Cd3 Mn1 O4 (Cmmm, no. 65) by r2SCAN+U, harmonic → O-projected average phonon frequency ω_avg (r²SCAN+U) 321 1/cm